{"formula": "O1-nickel(IV) oxide", "sg": "P-3m1", "case": "Bi dopant on a Ni site, sublattice concentration 1/9", "xc": "DFT-LDA", "theoretical largest energy gap near the Fermi level [eV]": 0.620, "theoretical HOMO-LUMO energy gap ΔE_HL [eV]": 0.000}
{"formula": "YScCu2Ga2", "sg": "P-3m1", "case": "(11-20) surface, 8.5 Å film", "xc": "optB88-vdW", "remark": "doubtful: it includes the strain energy of another functional's geometry", "E_surf [J/m2]": 1.8}
{"formula": "cobaltite (cobalt arsenide sulfide)", "case": "(010) facet, 11.0 Å slab", "xc": "PBEsol+U", "E_surf [J/m2]": 1.5}
{"formula": "trigonal Pd25Ge9", "sg": "P-3", "case": "Pt dopant on a Pd site (next to 3 Ge and 9 Pd), sublattice concentration 1/25", "xc": "r²SCAN+D3(BJ)", "density of states N(E) averaged over approximately E_F ± 0.4 eV [states/eV per atom]": 0.409}
{"formula": "Rb4Hg2O", "sg": "C2/m", "case": "(010) surface, 4.2 Å film", "xc": "r²SCAN+D3(BJ)-ATM", "E_surf [J/m2]": 0.2}
{"formula": "PdZnF6", "sg": "R-3", "case": "(11-20) surface, 12.5 Å film", "xc": "WC", "E_surf [J/m2]": 0.8}
{"formula": "rhombohedral Nb3MoS7Se", "sg": "R3m", "case": "neutral S vacancy (site 7 of 7), 36-atom supercell, referenced to the pure elements", "xc": "HSE06 hybrid DFT", "remark": "doubtful: it includes the strain energy of another functional's geometry", "defect formation enthalpy ΔH_f [eV]": 2.0}
{"formula": "tetragonal magnesium boronitride", "sg": "P4/mmm", "case": "Mn dopant on a B site, sublattice concentration 1/8", "xc": "TASK", "total magnetization of the cell [μ_B]": 2.007, "largest on-site spin moment [μ_B]": 3.222}